formula; symmetry; case; theory; remark; result
titanium nitride bromide; R-3m; ε = -3% along [11-20], all other strain components zero; r²SCAN+D3(BJ); -; lowest Γ-point phonon frequency excluding acoustic modes (imaginary reported as negative) 83.94 cm^-1
lanthanum sulfide iodide; R-3m; -; rev-vdW-DF2; -; theoretical energy gap 2.5 eV
Si3CSn2; Imm2; -; HSE03; -; "electronic density of states near the Fermi level (within about 0.2 eV) 0.084 states/eV per atom; G_VRH 51.59 GPa; E_Hill 129.6 GPa; Poisson's ratio (Voigt–Reuss–Hill average) 0.256; calculated Vickers hardness (empirical relation) 7.791 GPa; speed of sound (longitudinal, polycrystalline) 5.920 km/s"
ordered Ge0.375Si0.625; P-4m2; (110)-plane biaxial strain: +1.2%; GFN1-xTB (tight binding); -; volume per atom 23 A^3/atom
In3RhGa2; Immm; -; HSEsol; -; compression modulus 78 GPa
Cu3VS3Se; R3m; -; TASK; -; theoretical lowest direct band-gap energy E_dir 1.557 eV
HfTiMoPd; F-43m; -; HSE06; -; E_f -0.4 eV/atom
Rh2AuZn3; Cmmm; -; optB88-vdW; -; electronic density of states near the Fermi level (within about 0.2 eV) 0.202 states/eV per atom
BaBeGeO4; Cm; -; HSE06; -; theoretical lowest direct band-gap energy E_dir 5.878 eV
Sr2H2BrI; P4mm; -; r²SCAN+D3(BJ); without LO-TO splitting; highest Γ-point phonon frequency 930 cm^-1
YAlPAs; Cc; -; PET-OMat-S (machine-learned potential); -; lowest Γ-point phonon frequency excluding acoustic modes (imaginary reported as negative) 82.51 cm^-1
scandium oxysulfide; P-3m1; -; sX-LDA; -; theoretical lowest direct band-gap energy E_dir 3.564 eV